## Ca3SnBr8 (space group R-3m)
r²SCAN+rVV10 results
ρ: 3.72 g/cm3
signed distance to the hull of all other phases (positive above): 14 meV atom⁻¹
atomization energy per atom: 3.74 eV atom⁻¹

## Ag3PbZn2O6 (space group C2/m)
r²SCANh results
ρ: 7.81 g/cm3
signed distance to the hull of all other phases (positive above): 56 meV atom⁻¹

## NiRu8Zn7Sb8 (space group Fm-3m)
r²SCAN+rVV10 results
magnetic moment per atom: 0.00 μB/atom

## Ru3Ga(0001) (space group P63/mmc)
RPA, on RPBE's structures results
adsorption energy of CO in the random phase approximation: -1.58 eV

## ZrRuBeSi(100) (space group F-43m)
DFT-PBEsol results
remark: may be polar
specific surface energy: 1.62 J/m²

## Sn3Sb2Te3 (space group R3m)
r²SCAN+rVV10 results
exfoliation energy normalised by in-plane area: 38.0 meV Å⁻²
exfoliation energy without dispersion correction: 20.9 meV Å⁻²

## Rb2CuTaSe4 (space group Fddd)
r²SCAN+rVV10 results
shear modulus: 8 GPa
tensile modulus: 21 GPa

## Hf3Zr3O10Se2 (space group Pc)
Slack's formula on r²SCAN+rVV10's elastic constants results
lattice thermal conductivity estimated with the Slack equation at 300 K: 6.3 W/m-K